First-principles data

PdRhNi2Si2 (space group P4mm) | r2SCAN | 3p orbital population per Si atom (occupied states): 2.8 | centroid of the occupied Si 3p PDOS (EF = 0): -4.59 eV
U3ScCs2O12 (space group R-3m) | r2SCAN | minimum U–O interatomic distance: 1.95 Å | minimum Sc–O interatomic distance: 2.09 Å | minimum Cs–O interatomic distance: 3.40 Å
Ag4MgY5 (space group P4/mmm) | r2SCAN | 4d orbital population per Y atom (occupied states): 2.2 | centroid of the occupied Y 4d PDOS (EF = 0): -1.69 eV | 4d orbital population per Ag atom (occupied states): 9.7 | centroid of the occupied Ag 4d PDOS (EF = 0): -5.21 eV
Rh3MnCa2As4 (space group P-4m2) | r2SCAN | Mn quadrupolar coupling constant CQ (absolute value): 10.2 MHz | highest NQR transition frequency for Mn: 2.80 MHz
K3Sm2TbSe6 (space group C2/m) | r2SCAN+rVV10 (remark: 4f levels left out) | energy above the ground-state hull: 1 meV/atom | D_calc: 4.96 g/cm³
ordered SrIn2Ga1.5Al0.5 (space group P-4m2) | r2SCAN | 5s orbital population per In atom (occupied states): 1.1 | centroid of the occupied In 5s PDOS (EF = 0): -6.13 eV | 5p orbital population per In atom (occupied states): 2.2 | centroid of the occupied In 5p PDOS (EF = 0): -3.38 eV | 4s orbital population per Ga atom (occupied states): 1.1 | centroid of the occupied Ga 4s PDOS (EF = 0): -6.59 eV
Mg30FeCrO32 (space group Pmmm) | r2SCAN+U | magnetic moment: 0.00 Bohr magnetons per atom
Ni6SbSe2 (space group I4mm) | r2SCAN | zz component of the Sb electric-field-gradient tensor in its principal axis system: 0.43 ×10²¹ V/m² | Sb-site field-gradient asymmetry parameter: 0.00 | Sb quadrupolar coupling constant CQ (absolute value): 5.67 MHz | highest NQR transition frequency for Sb: 1.70 MHz
orthorhombic perovskite magnesium titanate (space group Pnma) | r2SCAN | electron effective mass along the a axis: 1.1 m0 | effective electron mass in the c direction: 1.3 m0 | electron effective mass along the b axis: 1.3 m0
AgTmSi (space group P-62m) | r2SCAN | plasma frequency: 1.47 eV | Fermi-surface rms average of vF: 3.56 ×10⁵ m/s | resistivity–mean free path product (ρλ): 87.5 ×10⁻¹⁶ Ω m² | minimum plasma frequency: 1.17 eV | max. plasma freq.: 1.93 eV | ρ0λ along the best axis: 58.7 ×10⁻¹⁶ Ω m²
Rb2NaYbBr6 (space group Fm-3m) | r2SCAN+rVV10 | ΔE to next VB (same spin): 0.00 eV
Ir3RhFeB3 (space group Pmmm) | r2SCAN | 2p orbital population per B atom (occupied states): 2.4 | centroid of the occupied B 2p PDOS (EF = 0): -5.34 eV
Ir2CaAs2 (space group P4/nmm) | r2SCAN | average Ca Bader charge: 1.43 e | average Ir Bader charge: -0.70 e | average As Bader charge: -0.01 e
NaZn(OH)3 (sodium trihydroxozincate) (space group P42bc) | r2SCAN | 3d orbital population per Zn atom (occupied states): 9.9 | DOS-weighted average of E − E_VBM over occupied Zn 3d states: -3.62 eV | 2p orbital population per O atom (occupied states): 5.2 | DOS-weighted average of E − E_VBM over occupied O 2p states: -2.32 eV | 1s orbital population per H atom (occupied states): 0.3 | DOS-weighted average of E − E_VBM over occupied H 1s states: -5.23 eV
In3Pd12Sc (space group P4/mmm) | r2SCAN | absorption cross section per particle volume (C_abs/V) for a small sphere immersed in water, 400 to 700 nm: 15 μm²/μm³ | absorption cross section per particle volume (C_abs/V) for a small sphere immersed in water, 700 to 1350 nm: 5.2 μm²/μm³
MnCdAc2O6 (space group C2/m) | r2SCAN+U | magnitude of ms(Mn) with SOC: 2.64 μ_B